First-principles data

With PBEsol, we obtain for Si: the Si(001) surface with 1 Sb, 1 Si and 3 H added, structure bc8753 an E − E_start of -0.31 eV.